Simulation summary

We ran r2SCAN meta-GGA on an O atom (neighbours Zn at 1.89 Å (which has 4 O), Zn at 1.92 Å (4 O), Zn at 2.04 Å (3 O), Zn at 2.10 Å (4 O); 2.46 Å from the defect) at an O vacancy holding one H (charge -1; as H on metal; the missing O was bonded to 4 Zn; nearest metals Zn at 1.6 Å, Zn at 1.6 Å, Zn at 1.8 Å, Zn at 2.1 Å and Zn at 3.3 Å) in amorphous In-Zn mixed oxide with a molar In-to-Zn ratio of 1:2 (remark: such values missed their lab check; a learned potential made the glass; it may ionize in a larger cell; metals trap two of the electrons, and in HSE06 such forms are almost never as stable as charge +1) and found that its oxygen-17 quadrupolar coupling C_Q is -2.25 MHz and its asymmetry parameter η of the electric field gradient tensor is 0.43. When the reaction SiCl4* → SiCl3* + Cl* on Si-terminated IrSi(011) (axes b < a < c) precovered with 7.6 Cl per nm² (1.57 nm² cell) is calculated with r²SCAN+rVV10//rev-vdW-DF2 (remark: the same calculation in rev-vdW-DF2 missed its lab check on clean surfaces' barriers; the barrier may be too high, as the path starts above the reactants' lowest state; the layer rearranges into a higher form than its reference, and a lower one may exist), the forward activation barrier from the adsorbed reactant is 2.88 eV, the E_TS relative to the gas-phase reactant is 2.53 eV and the E_TS(covered) − E_TS(clean), both relative to the gas phase is 2.24 eV. When cleavage along the (001) plane of NiGe (Pnma) (MnP-type structure, axes b < a < c, cut between atomic planes 1.00 Å apart, with Ge outermost on both sides) is calculated with r2SCAN meta-GGA (remark: not checked against measurements), the Griffith work of fracture after relaxation in a 1×1 in-plane cell (both fracture surfaces together) is 3.15 J/m², the unrelaxed cleavage energy (total for both faces) is 3.38 J/m², the ideal cleavage strength (rigid separation) is 22.9 GPa, the opening displacement at peak traction is 0.6 Å and the rigid W_sep per broken bond is 0.65 eV. We ran LC-ωPBE-D3(BJ)/SMD//B3LYP-D4 with no outer waters on the aqueous equilibrium [InI(H2O)5]²⁺ + I⁻ ⇌ [InI2(H2O)4]⁺ + H2O (remark: the same calculation in ωB97M-V/SMD missed its lab check; the method's mean absolute error on like measurements is 10.4 log units) and found that its log10 of the complex formation constant at 25 °C is 7.7. When CO₂* → CO* + O* on Ir(211) at a CO precoverage of 7.3 nm⁻² (1.09 nm² cell) is calculated with RPBE//rev-vdW-DF2 (remark: the layer rearranges into a lower form than its reference; the layer has a lower arrangement that the search missed; the barrier may be too high, as the path starts above the reactants' lowest state; counts from the reactant's rearranged layer; the reactant is unbound in this method, so this means little), the forward activation barrier from the adsorbed reactant is 0.82 eV. We ran r2SCAN meta-GGA on an O atom (bonded to 1 In and 2 Ga; 2.91 Å from the defect) at interstitial H (charge +1; as a hydroxyl; nearest metals Ga at 2.4 Å, Ga at 2.5 Å, Ga at 3.2 Å, Ga at 3.2 Å and In at 3.5 Å) in amorphous oxide with a metal composition of In:Ga:Zn = 2:3:1 (remark: not checked against measurements; a learned potential made the glass; includes a lasting rearrangement of the glass; without the cell's charged background, about 0.2 eV higher per unit of positive charge; with the core hole its sign may differ) and found that its initial-state ΔBE(O 1s) vs. the O mean in the defect-free film is -0.44 eV and its O 1s binding energy shift in the initial-state approximation, relative to the same atom without the defect is 0.17 eV. We ran DFT (PBEsol) on Ni₄₅Al₃₀O₂₅ with an amorphous structure (melt-quenched, begun with parallel moments) (remark: its elements have begun to separate, so it may depend on the cell's size; a learned potential made the glass) and found that its typical O–O nearest-neighbor distance is 2.51 Å, its typical O–Al distance (closest Al to each O) is 1.78 Å, its typical O–Ni distance (closest Ni to each O) is 3.07 Å, its typical Al–Al nearest-neighbor distance is 2.81 Å, its typical Al–Ni distance (closest Ni to each Al) is 2.40 Å and its typical Ni–Ni nearest-neighbor distance is 2.33 Å. When 2H-WSe₂ (P63/mmc) with a substitutional Re_W density of 5.0×10²⁰ cm⁻³ (3.12% of the W sublattice) (bulk layered crystal, periodic array of neutral dopants, at the undoped r2SCAN+rVV10 lattice, site symmetry mm2, no spin-orbit coupling) is calculated with TASK on r²SCAN+rVV10 geometries (remark: not checked against measurements; another form is close in energy, and other methods may prefer it), the calculated band center of the majority-spin Re d states within the gap relative to E_VBM is 0.93 eV, the calculated E_min(Re d, majority spin, gap) − E_VBM is 0.86 eV, the calculated top of the majority-spin-channel Re d defect band in the gap, referenced to the VBM is 0.99 eV, the filling of the majority-spin Re d level in the gap is 100 % and the Re weight of the majority-spin Re d level in the band gap is 33 %. We ran r²SCAN ΔSCF on a Zn atom (neighbours O at 1.93, 1.98, 2.07 and 2.08 Å; nearest metal Zn at 2.81 Å) in amorphous Ga-Zn mixed oxide with a molar Ga-to-Zn ratio of 1:2 (defect-free, quenched sample 6) (remark: not checked against measurements; a learned potential made the glass) and found that its Zn 2p core-level binding energy shift relative to the Zn average in the defect-free film is 0.56 eV. When the complex formed by a carbon substitutional on phosphorus and a carbon substitutional on phosphorus in zincblende InP (charge +2, Cs symmetry, local vibrational mode: the 5th highest of 5, in a phonon gap) is calculated with r2SCAN meta-GGA, the angular deviation from ⟨110⟩ of the motion of the other atom of the defect's carbon pair is 0 deg. When the reaction Si-H + HBr → Si-Br + H2 of one molecule with one Si-H bond in amorphous SiC:H dielectric whose H atomic fraction is 42% (represented by Si₄₀C₄₄H₆₀) (at one 1.49 Å bond picked for a low product, with the attacked Si bonded to 1 H and 3 C, and the leaving H to 1 Si, in the product) is calculated with r²SCAN+rVV10 (remark: the glass is a bond-switching model), the separation between the Si under attack and the incoming molecule's Br is 2.28 Å. We ran binary-encounter-Bethe (BEB) theory on G0W0 levels//ωB97X-D3(BJ) on gaseous GaCl2(NC4H8) (name: dichloro(pyrrolidino)gallium) (remark: not checked against measurements) and found that its electron-impact ionisation rate coefficient for Maxwellian electrons at kT = 2 eV is 4.7e-16 m³/s, its electron-impact ionisation rate coefficient for Maxwellian electrons at kT = 3 eV is 4.1e-15 m³/s, its electron-impact ionisation rate coefficient for Maxwellian electrons at kT = 5 eV is 2.8e-14 m³/s and its electron-impact ionisation rate coefficient for Maxwellian electrons at kT = 10 eV is 1.5e-13 m³/s. When the recoil ejection of O from the surface of unterminated amorphous Al₂O₃ (kick along the outward normal to the O atom, which has 2 O-Al bonds to the surface and is outermost, 1.11 nm² cell at 0 K) is calculated with HSE06 on r²SCAN geometries (remark: not checked against measurements; a learned potential made the glass), the energy cost of removing a neutral oxygen atom with all atomic positions fixed is 8.22 eV. We ran HSE06 ΔSCF on an Al atom (bonded to 4 O at 1.77 to 1.87 Å and 1 Al at 2.80 Å; 1.9 Å from the defect's centre; 3.8 Å into the amorphous Al2O3 from the interface) at an O vacancy (charge 0; 4.2 Å into the amorphous Al2O3 from the interface) in a stack of a-ZrO₂ on a-Al₂O₃ (remark: atoms' shifts narrowly missed their lab check; one small model of the interface; the frozen core made Al's shifts 12% off in test molecules) and found that its Al 2p chemical shift relative to the same atom in the absence of the defect is -0.17 eV. We ran r²SCAN on HSE06 geometries on Pt on Al's site in wurtzite AlN (P63mc) (charge +1, spin 1, about C3v symmetry, nucleus: Al with 4 N at 1.87 to 1.89 Å, 3.18 Å from the atom with the most spin, mean of 6 alike) (remark: the isotropic part lacks core polarization) and found that its ²⁷Al isotropic hyperfine coupling constant is 3.57 MHz and its ²⁷Al anisotropic hyperfine constant b (A∥ = a + 2b) is 0.88 MHz. We ran ωB97X-D3(BJ) on the product complex in the Ir(SiCl₃)Cl₂ + HCl silylation channel of the gas-phase IrCl₃ + SiHCl₃ reaction (triplet) and found that its molar entropy at 298 K and 1 bar referenced to the isolated reactants is -152.6 J/(mol K), its Hirshfeld partial charge summed over the first reactant's atoms is -0.10 e and its net unpaired spin population on the atoms from the first reactant is 2.00. When the bound vacancy–argon pair in Pd (Fm3̄m) (vacancies in equilibrium, under 1 bar of Ar, if no compound forms) is calculated with RPBE on rescaled r²SCAN geometries (remark: not checked against measurements; run without spin, though r2SCAN would give the crystal moments), the common logarithm of the equilibrium Ar-to-host atom ratio in solid solution at 100 °C is -71.3, the common logarithm of the equilibrium Ar-to-host atom ratio in solid solution at 400 °C is -42.4 and the common logarithm of the equilibrium Ar-to-host atom ratio in solid solution at 800 °C is -29.0. We ran PBEsol on r²SCAN geometries on potassium diffusion by exchange with a vacancy in ZrC (Fm3̄m) (on Zr's site, paired with a vacancy of Zr) (remark: not checked against measurements; a lower path may be missing; activation energies built on it missed their lab check) and found that its 3D migration barrier is 5.18 eV and its E_saddle,max (solute hops) − E_min (solute–vacancy pair) is 5.18 eV. We ran r²SCAN+rVV10//rev-vdW-DF2 on the reaction RuF* → Ru* + F* on Ru/Si-terminated CsCl-type RuSi(110) precovered with 4.1 F per nm² (0.97 nm² cell) (remark: this method puts whole depositions too far uphill; the surface itself rearranges) and found that its ΔE of reaction with adsorbates at infinite separation is 0.40 eV. When near-interfacial oxygen vacancy in the HfO₂/Ge(001) system (2.3 Å into the amorphous HfO2 from interface 2, the lower (001) face of Ge against HfO2, at a site bonded to 3 Hf) is calculated with TASK (remark: one site in one model; shallow levels aren't counted; a lower structure may be missing), the stable charge state throughout the Ge band gap is 2 e. When an ordered monolayer of the phosphonic acid C6H7O3P (R-PO(OH)2 → RPO3H* + ½ H2, R = phenyl) on clean Ta(110) is calculated with BEEF-vdW on rev-vdW-DF2 geometries (remark: not checked against measurements; a small difference, which magnifies errors; at one density or more, a proton has passed between the heads, so the equation gives their average form; at one density or more, a ring has leant over, and binds through its carbons), the incremental reaction energy per added molecule (4.35 → 5.21 nm⁻², negative if exothermic) is -0.7 eV. When an In atom (bonded to 6 O at 2.06 to 2.33 Å) (the lower in coupling of 2 such) in amorphous In-Zn mixed oxide with a molar In-to-Zn ratio of 2:1 (defect-free, quenched sample 6) is calculated with HSE06 on r²SCAN geometries (remark: such values missed their lab check, which had only other elements; a learned potential made the glass), the QCC C_Q for In-115 is -252 MHz. We ran r²SCAN+rVV10 on the band of the Hf-O stretch of OH bonded to two Hf (mixed with the bend of OH bonded to two Hf; antisymmetric Hf-O stretch of O bonded to four Hf; the lower in wavenumber of 2 such; one mode per cell) at the reacting site before the step O-H* + O-Hf(OH)3* → (O)2Hf(OH)2* + H2O (earlier: HfCl4 binds at O-H and loses Cl as HCl, then H2O replaces the grafted group's Cl with OH, releasing HCl (three times)) on (1̄11) facet of monoclinic HfO₂ hydroxylated to 2.3 terminal and 2.3 bridging OH sites per nm² (1.3 nm² cell) (remark: such values missed their lab check in r2SCAN+rVV10; less sure, as it couples to atoms that were held) and found that its harmonic frequency is 471 cm-1 and its harmonic wavenumber with deuterium substituted for hydrogen is 442 cm-1. When wurtzite ZnO with Ca on 8.33% of the cation sites ((0001) film at +3% biaxial strain, one quasi-random Zn44Ca4O48 cell, uniform polarization reversal through the layered hexagonal structure) is calculated with r²SCAN+rVV10 (remark: this method missed its lab check; real films switch at far lower fields), the E_c,int from the path's maximum slope, forward direction is 13.5 MV/cm and the intrinsic switching field from the maximum slope of the energy path, backward is 13.4 MV/cm.